Simulation summary

Boltzmann equation in PET-MAD, on a structure that the potential relaxed and DFT didn't gives YAsO$_4$ [I4$_1$/amd, no. 141] (temperature: 300, grain: 20) an off-diagonal fraction κ$_{OD}$/κ$_L$ at 300 K (phonon Boltzmann transport, MLFF) of 3 %, a relative contribution of four-phonon processes to the scattering of heat-carrying modes at 300 K, from the Boltzmann transport equation with a machine-learned potential of 6 %, a phonon mean free path at 50% cumulative lattice thermal conductivity at 300 K (BTE, machine-learning potential) of 35.3 nm and a κ$_l$,avg (grain size 20 nm, 300 K, MLIP-BTE) of 5.54 W/(m·K).
Boltzmann equation in PET-MAD, on a structure that the potential relaxed and DFT didn't predicts that hexagonal La$_2$O$_2$S (temperature: 300) has an off-diagonal fraction κ$_{OD}$/κ$_L$ at 300 K (phonon Boltzmann transport, MLFF) of 1 %, a relative contribution of four-phonon processes to the scattering of heat-carrying modes at 300 K, from the Boltzmann transport equation with a machine-learned potential of 4 % and a phonon mean free path at 50% cumulative lattice thermal conductivity at 300 K (BTE, machine-learning potential) of 65.9 nm.